Computed values

DFT-PBE gives gallium mononitride a calculated smallest valence-to-conduction band gap at the same k-point of 1.744 eV. Experimentally, it has a band gap of 3.4 eV (2H). LDA (VWN) predicts that B2AlSb3 [Imm2] has a calculated smallest valence-to-conduction band gap at the same k-point of 0.476 eV. HSE06@PBE predicts that K5SnAs3 [P2_1/c, monoclinic] (-0.5% biaxial strain in the (001) plane) has a calculated smallest valence-to-conduction band gap at the same k-point of 1.258 eV. PBE+rVV10L gives SnPb3Te4 [Pm-3m, cubic] (remark: doubtful: the gap is so narrow that the bands may be crossed or inverted) a calculated smallest valence-to-conduction band gap at the same k-point of 0.096 eV.